DFT (r2SCAN) gives ordered Bi-for-P substitution (1 per 8 P sites) in indium(III) phosphide (InP) (F-43m) (F-43m In8P7Bi cell, zero net charge, [111] tensile loading, transverse and shear stresses relaxed) a true tensile stress (at 15% tensile strain) of 10.6 GPa, a true tensile stress (at 16.2% tensile strain) of 10.6 GPa and a true tensile stress (at 17.5% tensile strain) of 10.2 GPa.
HSE06-D3//r2SCAN+rVV10 predicts that RuO4/α-cristobalite SiO2(101) with 4.9 F nm⁻² (associative (non-dissociative) adsorption at 0.61 nm⁻²) (remark: not checked against measurements) has an adsorption energy (negative if bound) of -0.39 eV.
HISS + one-dimensional multiphonon theory with HSE06 coupling gives the Fe_Si defect in 4H-carborundum (P6_3mc) (at the h site of Si, total magnetic moment 4 μ_B for q = 0 and 5 μ_B for q = -1) (remark: from an extrapolated curve; other routes probably dominate; such values missed their lab check badly, and real capture can be far faster) a direct multiphonon capture cross-section at 300 K (hole capture at charge -1) of 1.1e-15 cm².
PBEsol ΔSCF on HSE06 geometries predicts that an N atom (bonded to 3 Ga at 1.93 to 1.98 Å and 1 Ge at 1.99 Å; bonded to the added Ge; 1.4 Å into the GaN from the interface at the Ga face (0001) of GaN) at a Ga dangling bond (backed by three N) with Ge in place of the Ga (charge 0; 0.4 Å into the GaN from the interface at the Ga face (0001) of GaN) in a stack of SiO2 on the polar faces of GaN (remark: atoms' shifts narrowly missed their lab check; one small model of the interface) has a core-level N 1s binding-energy shift (relative to the same atom without the defect) of -0.05 eV, an initial-state part of the N 1s shift (relative to the same atom without the defect) of 0.09 eV and a final-state (screening) part of the N 1s shift (relative to the same atom without the defect) of -0.14 eV.
r2SCAN molecular dynamics predicts that the As recoil in aluminium arsenide (AlAs) (F-43m) ([0.75 0.4 1] knock-on in a 144-atom cell at 0 K, 4-fold coordinated by Al, launched 54° from the vector to a bonded neighbour, initial line of flight passing 1.4 Å from the As atom 3.8 Å ahead) (remark: not checked against measurements) has an energy stored in the relaxed damage (after a recoil of 17.2 eV) of 7.93 eV.
r2SCAN-D4//ωB97X-D3(BJ) predicts that the gas-phase dissociative ionization e⁻ + MnCp(CO)(N2) → MnCp(N2)⁺ + CO + 2 e⁻ (remark: not checked against measurements; a ground state's spin is unsure) has a thermochemical threshold energy at 0 K of 7.70 eV.
RPBE gives the H_i-Re_W complex in 2H-tungsten(IV) selenide (2H polytype, at the measured lattice, charge +1, C2v symmetry, local vibrational mode: the 2nd highest of 3) a harmonic wavenumber (72-site cell, one k-point) of 1035 cm-1.
ωB97M-V/SMD//B3LYP-D4 gives the aqueous oxidation of the Si-Ge bond of SiH2(GeH3)-GeH3 (a cluster model of SiGe) by HO2⁻ (no further explicit waters, etchant at 1 mol/L, multistep oxidation) (remark: this method missed its lab check; no saddle was found, so a constrained structure stands in for it; with so few waters the separated reactants lie too high, so the etchant seems too reactive) an electronic energy of the first transition state relative to the separated reactants (Si-O forms) of -11.3 kJ/mol.
r2SCAN+rVV10 predicts that the etch step CHF3(g) → CF2 (near the surface, with no covalent bond to it) + F (on 1 C) + H (on 1 C) (CHF3 breaking its C-F bond) on bare diamond(100), with symmetric dimers (2×1) (1.01 nm² cell) (remark: other bonds change too; r2SCAN+rVV10's magnetism here may be an artefact) has a zero-point correction to the activation barrier (from the adsorbed state) of -0.15 eV and a zero-point correction to the transition-state energy (relative to the separated reactants) of -0.12 eV.
rev-vdW-DF2 predicts that the reaction Rh(C2H4)2(acac)* + O* → Rh(CH3C(O)CHC(CH2)O)(C2H4)2* + OH* on Rh(211) precovered with 7.9 O per nm² (1.78 nm² cell, acac: acetylacetonate) (remark: this method missed its lab check on clean surfaces' barriers; the surface itself rearranges; the layer rearranges into a higher form than its reference, and a lower one may exist; the barrier may be too high, as the path starts above the reactants' lowest state) has an activation barrier from the separately adsorbed reactants of 1.43 eV.
DD-PBE0 on HSE06 geometries gives the V_O-La_Hf complex in hafnium zirconate (HfZrO4) (Pc) (polar orthorhombic phase, Hf and Zr in alternate (001) planes, charge +2, spin 1/2, on the O site with 2 Hf and 1 Zr at a mean 2.11 Å, about C1 symmetry, nucleus: Hf with 7 O at 2.09 to 2.20 Å, 2.14 Å from the atom with the most spin) (remark: the defect's images may have set the spin's place; the isotropic part lacks core polarization) an isotropic ¹⁷⁷Hf hyperfine coupling a of -16.6 MHz and an axial ¹⁷⁷Hf hyperfine coupling b (A∥ = a + 2b) of -0.56 MHz.
r2SCAN on r2SCAN+rVV10 geometries predicts that a surface Ir atom (bonded to 9 Ir, and to C and Ir of the adsorbate; 0.3 Å above the adsorbate-free surface's top heavy atom) beside intact adsorbed (1,3-cyclohexadiene)(methylcyclopentadienyl)iridium on bare Ir(111) (coverage 0.98 per nm²) (remark: partly dissociated, with a bond stretched by over 18%) has a Bader charge of Ir (ground state) of 0.01 e and a Bader charge of Ir (with the core hole, counting its charge) of -0.15 e.
PBEsol ΔSCF on r2SCAN+rVV10 geometries gives a surface Ga atom (bonded to 3 N, and to Cl of the adsorbate; 0.1 Å below the adsorbate-free surface's top heavy atom) beside reacted AlCl3 (split into AlCl2 (on Ga and N) and Cl (on Ga)) on bare GaN(10-10) surface (surface coverage 1.01 nm⁻²) (remark: its lab check passed, but had no case like this; its calibration, in a metal, may not carry over; other products may be lower) a core-level Ga 2p3/2 binding energy (from the vacuum level of the adsorbate-free surface, calibrated to one measured line) of 1122.43 eV.
r2SCAN+rVV10 gives a Hf atom (bonded to 3 N and 5 C, and to Ge of the surface) of intact adsorbed HfCp(NMe2)3 on (100)-oriented Si0.5Ge0.5 with a bare surface (tilted dimers, p(2×2) superstructure) (surface coverage 0.82 nm⁻²) (remark: one random arrangement of the alloy; partly dissociated, with a bond stretched by over 18%; at best metastable, as a reacted form is lower) a shortest bond length Hf-N of 2.05 Å, a longest bond length Hf-N of 2.45 Å, a shortest bond length Hf-C of 2.46 Å, a longest bond length Hf-C of 2.58 Å, a bond length Hf-Ge (to the surface) of 3.01 Å and a height above the adsorbate-free surface's top heavy atom of 2.5 Å.
DFT (r2SCAN) gives an O atom (bonded to 1 In and 3 Zn; 3.61 Å from the defect) at an O vacancy (charge 0; the missing O was bonded to 1 Ga and 3 Zn; nearest metals Ga at 1.4 Å, Zn at 1.7 Å, Zn at 1.8 Å, Zn at 2.5 Å and Zn at 3.5 Å) in amorphous In-Ga-Zn-O (In:Ga:Zn = 1:3:6) (remark: not checked against measurements; a learned potential made the glass; with the core hole its sign may differ) an initial-state O 1s binding-energy shift (relative to its element's mean in the defect-free film) of -0.19 eV and an initial-state O 1s binding-energy shift (relative to the same atom without the defect) of 0.07 eV.
LAK on r2SCAN geometries gives an O atom (bonded to 1 Ga and 3 Zn; 3.29 Å from the defect) at an O vacancy holding one H (charge -1; as H on metal; the missing O was bonded to 2 Ga and 1 Zn; nearest metals Zn at 1.8 Å, Ga at 1.9 Å, Ga at 2.1 Å, Zn at 2.7 Å and Ga at 3.4 Å) in amorphous Ga-Zn oxide (Ga:Zn = 1:2) (remark: such values missed their lab check; a learned potential made the glass; metals trap two of the electrons, and in HSE06 such forms are almost never as stable as charge +1) a quadrupole coupling C_Q of ¹⁷O of -2.71 MHz.
r2SCAN on HSE06 geometries predicts that the Hg_Ga defect in cubic gallium(III) phosphide (charge 0, spin 1/2, about Cs symmetry, nucleus: Ga with 4 P at 2.33 to 2.37 Å, 2.33 Å from the atom with the most spin) (remark: probably depends on the cell's size; sensitive to the k-mesh) has a net spin on the atom (in its Voronoi cell) of 0.000 electrons.
LAK on r2SCAN geometries gives InAlP2 (P-4m2) with Cd on 3.12% of the In sites (3.4×10²⁰ cm⁻³) (ordered alloy, periodic array of neutral dopants, at the undoped r2SCAN lattice, no spin-orbit coupling) (remark: not checked against measurements) an energy of the conduction valley at 0.21 of the way from Γ to Z relative to the band edge (undoped host) of 0.137 eV, a change on doping in the energy of the conduction valley at 0.21 of the way from Γ to Z relative to the band edge of -0.001 eV, an energy of the conduction valley at R relative to the band edge (undoped host) of 0.323 eV and a change on doping in the energy of the conduction valley at R relative to the band edge of -0.002 eV.
DFT (r2SCAN) predicts that La on Hf's site next to interstitial Cu in monoclinic HfO2 (P21/c) (net spin 0 μB at charge +2 and 1 μB at charge +1, in a metastable form at charge +1) (remark: such values missed their lab check) has a relaxation energy (charge +2, from the geometry of charge +1) of 0.82 eV, a Huang Rhys factor (charge +2, from the geometry of charge +1) of 18, an effective phonon energy (charge +2, along the +2/+1 configuration coordinate) of 37 meV, a relaxation energy (charge +1, from the geometry of charge +2) of 0.97 eV, a Huang Rhys factor (charge +1, from the geometry of charge +2) of 22 and an effective phonon energy (charge +1, along the +2/+1 configuration coordinate) of 37 meV.
rev-vdW-DF2 gives a bilayer of H-WSeTe (Se-W-Te from the bottom) in AbA BcB stacking (sites labeled bottom to top, uppercase for anions and lowercase for cations) (remark: not checked against measurements; sensitive to the choice of valence shells) an interlayer spacing between the facing atomic planes of 3.287 Å.
HSE06//r2SCAN+rVV10 gives the Rh adatom on single-layer 1T-ZrS2 (remark: the same calculation in r2SCAN+rVV10 missed its lab check on barriers) a hopping diffusion barrier in the easiest direction of 0.907 eV.
r2SCAN on HSE06 geometries predicts that the Co_Al defect in w-aluminium nitride (charge -2, spin 1, about C1 symmetry, nucleus: N with 3 Al at 1.81 to 1.82 Å and 1 Co at 2.11 Å, 2.11 Å from the atom with the most spin) (remark: in a test radical the isotropic part was over 25% off the all-electron value) has an isotropic ¹⁴N hyperfine coupling a of 2.15 MHz and an axial ¹⁴N hyperfine coupling b (A∥ = a + 2b) of 0.76 MHz.
RPBE on r2SCAN geometries predicts that the Sn_Ti defect in RuTi (Pm-3m) (remark: not checked against measurements) has a solution energy (against bulk Sn and bulk Ti) of 0.94 eV.
rev-vdW-DF2 gives interstitial F in the subsurface of Si-terminated PtSi(011) (cell axes ordered b < a < c, 5.1 atoms/nm² of F (4 per cell), weakest-bound adatom at its most stable site with depth 2.37–4.73 Å, remaining adatoms on the surface) a height of F above the clean surface's top atoms of -5.68 Å, a distance from F to the nearest Si of 1.64 Å, a distance from F to the nearest other F of the layer of 7.75 Å and a Bader charge of F of -0.90 e.
RPBE gives the TiN(100)-supported Mg_6 cluster (bare support) (minimum-energy configuration found, non-reacted with the surface) (remark: the same calculation in r2SCAN+rVV10 missed its lab check; a larger cell may hold a lower, longer shape) a binding energy per atom against isolated adatoms (positive if bound) of 0.56 eV, an energy to detach one atom as an isolated adatom of 0.64 eV, an energy per atom relative to the bulk metal of 0.53 eV, a binding energy per atom against free atoms (positive if bound) of 0.80 eV, an energy to split into adsorbed clusters of 4 and 2 atoms of 0.71 eV and an energy to split into adsorbed clusters of 3 and 3 atoms of 1.03 eV.
B3LYP-D4/C-PCM gives the second intermediate in the aqueous cleavage of the Si-N bond of SiCl(OH)2-NHSiH3 (a cluster model of nitride with leftover Cl) by F⁻ with NH4⁺ (3 further explicit waters, etchant at 1 mol/L, its parts already together, associative path; at this point: adduct) a Si-N distance (bond to the leaving group) of 1.946 Å, a Si-F distance (new bond) of 1.636 Å and an angle between the new bond and the bond to the leaving group of 88 degrees.
RPBE gives RuAl (CsCl prototype) with Ru replaced by Cu at the Σ5 [001](210) STGB (boundary loaded with 0.84 solute atoms per nm²) (remark: not checked against measurements; the solute's site lies off the boundary plane) a segregation energy from the same sort of site in bulk RuAl (negative if bound) (most stable site) of 0.00 eV.
HSE06 on r2SCAN geometries gives a Zn atom (bonded to 4 O; 3.90 Å from the defect) at an O vacancy (charge 0; the missing O was bonded to 2 In and 2 Zn; nearest metals In at 1.9 Å, In at 1.9 Å, Zn at 2.2 Å, Zn at 2.3 Å and Ga at 3.4 Å) in a-InGaZnO4 (cooling rate 3 K/ps) (remark: such values missed their lab check; a learned potential made the glass; the sign means little, as η is near 1) a quadrupole coupling C_Q of ⁶⁷Zn of 15.3 MHz.
DFT (LDA) predicts that Sr-doped antipolar orthorhombic Pbca Hf0.5Zr0.5O2 with 3.12% Sr on the cation sites and 1.56% charge-compensating O vacancies on the O sites (epitaxially strained to the (111) plane of the polar phase at -3% biaxial strain, in its own lowest-energy orientation, single Zr16Hf15SrO63 SQS) (remark: not checked against measurements) has an energy relative to the polar Pca21 film of -27.9 meV per formula unit.
r2SCAN ΔSCF on r2SCAN+rVV10 geometries predicts that a Cl atom (in Cl3Ti; bonded to Ti; one of 3 alike) of the adsorbed product of the step TiCl4 → TiCl3* + Cl* on bare GaAs(110) surface (surface coverage 0.74 nm⁻²) (remark: its lab check passed, but had no case like this; the product may have lower forms; less sure, as electrons probably drifted into a level that the hole pulls down) has a core-level Cl 2p3/2 binding energy (from the vacuum level of the adsorbate-free surface, calibrated to one measured line) of 204.38 eV.
r2SCAN on HSE06 geometries gives the Se_Si-Al_Si complex in diamond cubic elemental silicon (Fd-3m) (charge 0, spin 1/2, about C3v symmetry, nucleus: Al with 3 Si at 2.41 Å and 1 Se at 2.55 Å, part of the defect, 4.04 Å from the atom with the most spin) (remark: probably depends on the cell's size) a quadrupole coupling eQVzz/h of ²⁷Al of 18.8 MHz and a net spin on the atom (in its Voronoi cell) of 0.022 electrons.
hybrid DFT (HSE06) gives the Sc_Mg-Li_Mg complex in periclase (magnesia) (most stable geometry for each charge state) (remark: the supercell may bias an open shell's anisotropy; not checked against measurements) a transition level above the valence band top at a hydrostatic volume change of +1.5% (+1/0) of 0.039 eV and a transition level above the valence band top at +2% biaxial strain in the (001) plane in the most favourable orientation (+1/0) of 0.038 eV.